We ran PBEsol on CIn2Zr2 (R-3m, #166) and found that its calculated band gap is 0.0 eV. We ran HSE06+D3 on dry ice (CO2) (+3% uniaxial strain along [110], other dimensions held) and found that its calculated band gap is 8.5 eV. When Al3CoPtRh3 (P4mm, #99) is calculated with PBEsol, the elastic constant C44 is 127.5 GPa, the Poisson's ratio (Hill average) is 0.291, the longitudinal speed of sound in a polycrystal is 5.943 km/s, the transverse speed of sound in a polycrystal is 3.225 km/s and the elastic Debye temperature is 455.8 K. We ran B3LYP on Ge2I6Sr (C2/m, #12) and found that its calculated band gap is 3.4 eV. We ran PBEsol+DMFT on AuNi6Pt (P4/mmm, #123) (-1.5% biaxial strain in the (001) plane) and found that its largest lasting moment of a d shell in the paramagnet is 0.362 μB, its largest instantaneous moment of a d shell is 1.046 μB and its mass enhancement of the quasiparticles is 2.184. When Ba3Co2O6 (I4/mmm, #139) is calculated with PBEsol, the volume is 15 Å³/atom. When KNaMnH6 (P4/nmm) is calculated with LDA, the mean electron effective mass is 2.30 m_e. We ran PBEsol on Si3Y (Pm-3m, #221) and found that its formation energy is -0.3 eV/atom. When Ga4NiPt2Y (R-3m, #166) is calculated with HSE06, the calculated band gap is 0.0 eV. We ran HSE06 on AgCu2F8Sc (I-4, #82) (+2.4% biaxial strain in the (001) plane) and found that its calculated band gap is 3.1 eV. We ran LAK on SrLa2SnO6 (R-3) and found that its volume is 16 Å³/atom. When Ni5Zn (Cmmm, #65) is calculated with optPBE-vdW, the net magnetic moment is 0.3 μB/atom. We ran r2SCAN+D3(BJ) on Pd3S5Se (R3, #146) and found that its density is 5.796 g/cm³, its mean distance to the nearest neighbour is 2.405 Å, its lattice constant a is 6.209 Å, its lattice constant c is 14.38 Å and its mean distance from the Pd site to its 6 nearest neighbours is 2.413 Å. We ran PBEsol on LiLa2RuO6 (P21/c) (+1.2% biaxial strain in the (001) plane) and found that its calculated band gap is 0.2 eV. When Co2GeNb2Si (Pmc21, #26) is calculated with PBEsol, the density of states within about 0.4 eV of the Fermi level is 0.574 states/eV per atom. We ran PBEsol on Nb2Ti4Cu3 (P-3m1) and found that its calculated band gap is 0.0 eV. When Hg2PbS2Se (Cmc21, #36) is calculated with PET-OMat-S (machine-learned potential), the lowest optical phonon at the zone centre (negative if imaginary) is 22.82 cm⁻¹. When Hf5S2Se6Te2 (P3m1, #156) (+1.2% biaxial strain in the (0001) plane) is calculated with r2SCAN+D3(BJ), the strain normal to the (0001) plane is -0.573 %. When PtCo2Ni2Si10 (R3m) is calculated with LDA, the density of states within about 0.4 eV of the Fermi level is 0.192 states/eV per atom. We ran LDA on C4H6N2O4 (P-1) (at 2 GPa) and found that its calculated smallest direct gap is 2.960 eV. When Ba2O9ScSrTi2 (P-3m1, #164) is calculated with MACE-MPA-0 (machine-learned potential) (remark: without LO-TO splitting), the highest zone-center phonon frequency is 680 cm-1. When UNi4Al (F-43m) (+3% biaxial strain in the (001) plane, other dimensions held) is calculated with MACE-MPA-0 (machine-learned potential), the energy relative to the unstrained cell is 24.19 meV/atom and the mean in-plane stress, positive in tension is 8.637 GPa. When Hg4SSeTe2 (I-4, #82) (+1.6% biaxial strain in the (100) plane) is calculated with N12, the energy relative to the unstrained cell is 1.807 meV/atom and the mean in-plane stress, positive in tension is 0.604 GPa. When CoCu4W (F-43m, #216) is calculated with rMS-RPBEl, the calculated band gap is 0.0 eV. When ScSi2 (I41/amd, #141) is calculated with RPA@r2SCAN, the formation energy is -0.3 eV/atom. When Cl2HgSSb2Se (Cm, #8) (+1% biaxial strain in the (100) plane) is calculated with HSE06, the calculated smallest direct gap is 1.960 eV. When YbCo2Ga2 (I4/mmm) (-3% biaxial strain in the (001) plane) is calculated with LDA, the volume is 15 Å³/atom. We ran GFN1-xTB (tight binding) on ordered Ga0.4Al0.6P (Cm, #8) (+1.5% uniaxial strain along [100]) and found that its energy relative to the unstrained cell is 1.753 meV/atom and its uniaxial stress, positive in tension is 1.713 GPa. When C2GeNb (P3m1, #156) is calculated with r2SCAN, the density is 5.984 g/cm³, the mean distance to the nearest neighbour is 2.025 Å, the lattice constant a is 3.303 Å, the lattice constant c is 22.27 Å and the mean distance from the Ge site to its 4 nearest neighbours is 2.010 Å. When Al3Nb4 (P6/mmm, #191) is calculated with PET-OMAD-S (machine-learned potential), the formation energy is -0.3 eV/atom. When BiCa2O6Sb (R-3, #148) is calculated with r2SCAN, the median energy of the optical transitions is 7.396 eV. When Co4PtTi (F-43m, #216) (-1% biaxial strain in the (111) plane) is calculated with SevenNet-l3i5 (machine-learned potential), the volume is 12 Å³/atom.